Calculated properties

Task: estimate the r²SCAN result for a Si dangling bond (backed by two Si and one Ge, a model of the Pb1 centre) near the interface of SiO2 layer on Si0.75Ge0.25(001) strained to match silicon in-plane (1.0 Å into the Si0.75Ge0.25 from interface 1, total charge -1, reaction: Si-H + H in a bond of the channel → bare Si + H2) (remark: one path at one site in one model; the bonds that change differ from those named; the products have a lower arrangement; the same calculation in HSE06 missed its lab check).
Answer: reverse barrier 0.99 eV

Q: What does r²SCAN give for near-interfacial V_O in an amorphous HfO2/In2O3 bilayer, both layers amorphous (2.0 Å into the amorphous HfO2 from interface 1, total charge 0, reaction: the O vacancy + H2 → 2 H on its cations) (remark: one path at one site in one model; the H2 is bound to the site; a lower spin state wasn't relaxed; not checked against measurements)?
A: The reverse barrier is 1.12 eV.

Task: estimate the r²SCAN result for a germanium dangling bond back-bonded to three germanium atoms near the interface of Al2O3 with Ge(001) (0.7 Å into the Ge from interface 1, the upper (001) face of Ge against Al2O3, total charge 0, reaction: among the atoms of Ge• + HF, a step that breaks Ge-Ge and O-H and forms Ge-H and Ge-O) (remark: one path at one site in one model; a more direct path may be much lower; the end is hardly a minimum; not checked against measurements).
Answer: reverse barrier 0.03 eV

Task: estimate the r²SCAN+rVV10 result for a near-interface Si dangling-bond defect backed by one N and two C at nitrided SiO2 on 4H-SiC(11-20) (0.6 Å into the 4H-SiC from interface 1, total charge 0, reaction: Si• + HF → Si-F + H) (remark: one path at one site in one model; the products have a lower arrangement; not checked against measurements).
Answer: reverse barrier 1.12 eV and reaction energy (final less initial state) -0.39 eV

Q: What does RPBE give for threefold-coordinated Si atom bonded to two Si and one O, close to the interface of HfO2/SiO2 on Si(001) (0.6 Å into the Si from interface 1, the upper (001) face of Si against SiO2, total charge 0, reaction: Si• + NH3 → Si-NH2 + H) (remark: one path at one site in one model; the bonds that change differ from those named; the released atom ends up bonded, not free; may include a change elsewhere in the stack; the products have a lower arrangement; not checked against measurements)?
A: The reverse barrier is 0.65 eV.

Task: estimate the HISS result for an oxygen vacancy (V_O) in the vicinity of the β-Ga2O3(010)/amorphous SiO2 interface (0.8 Å into the β-Ga2O3 from interface 1, total charge +1, reaction: H in the O vacancy → the vacancy + H on a nearby anion) (remark: one path at one site in one model; may include a change elsewhere in the stack; the products have a lower arrangement; not checked against measurements).
Answer: reverse barrier 1.20 eV and reaction energy (final less initial state) 0.79 eV

Task: estimate the HISS result for an Ga3≡N• dangling bond near the Si3N4/polar Al0.25Ga0.75N interfaces (0.9 Å into the Al0.25Ga0.75N from interface 2, the N face, (000-1), of Al0.25Ga0.75N against Si3N4, total charge 0, reaction: N-H + H′2 → N-H′ + HH′) (remark: one path at one site in one model; an end point may not be fully relaxed; more than one step, with one saddle converged; the path dips below its end; not checked against measurements).
Answer: reverse barrier 0.95 eV

Task: estimate the RPBE//r²SCAN+rVV10 result for the etch step (*O)2SiF2 + HF(g) + H2O(g) → (*O)SiF3 + *OH + H2O(g) (HF breaking the Si-O back bond, with H2O as the proton's relay) on hydroxylated (0001) surface of α-quartz SiO2 with 9.7 geminal silanol groups nm⁻² (1.44 nm^2 surface supercell) (remark: r2SCAN+rVV10 missed its lab check on barriers; a higher saddle may lie on the way; a lower path may exist; the saddle covers only a later part of the step; the saddle covers only part of the step).
Answer: reverse barrier (from the adsorbed products) 0.69 eV